Crystal  Space group  Method  Shear elastic modulus [GPa]  Tensile modulus [GPa]
Gd<sub>2</sub>Cr<sub>3</sub>S<sub>12</sub>  P-1, No. 2  DFT-r2SCAN  26  68
ZrWN<sub>2</sub>  C2/m, No. 12  DFT-r2SCAN  155.9  399
Mg<sub>3</sub>V<sub>5</sub>O<sub>8</sub>  P4<sub>2</sub>/mmc, No. 131  r2SCAN+U  112  279
Co2Rh4Be3Al2  R-3m  DFT-r2SCAN  97  250
LiTi<sub>2</sub>Fe<sub>2</sub>Rh<sub>4</sub>Sn<sub>3</sub>  I4/mmm, No. 139  DFT-r2SCAN  70  181
CoRuSi2  P21  DFT-r2SCAN  121  306
Nb3Fe2CoC  Fd-3m  DFT-r2SCAN  107  273
MnFe<sub>6</sub>In<sub>4</sub>SnO<sub>18</sub>  P312, No. 149  r2SCAN+U  74  197
Na<sub>4</sub>Li<sub>2</sub>ZrTi<sub>3</sub>Te<sub>9</sub>  P3m1, No. 156  DFT-r2SCAN  18  45
Co<sub>2</sub>HfIn  Fm-3m, No. 225  DFT-r2SCAN  93  230
Fe<sub>3</sub>Rh<sub>4</sub>In  Im-3m, No. 229  DFT-r2SCAN  84  220
LaCr<sub>2</sub>Si<sub>2</sub>  I4/mmm, No. 139  DFT-r2SCAN  66  160
ordered Ga<sub>0.5</sub>Al<sub>0.5</sub>As<sub>0.5</sub>P<sub>0.5</sub>  R3m, No. 160  DFT-r2SCAN  50  124
ScTiNi2Be18Si4  I4/mcm  DFT-r2SCAN  120  277
TaMo<sub>2</sub>N<sub>3</sub>  P-6m2, No. 187  DFT-r2SCAN  247.7  605
NiBe<sub>3</sub>P<sub>2</sub>  Pn-3m, No. 224  DFT-r2SCAN  70  180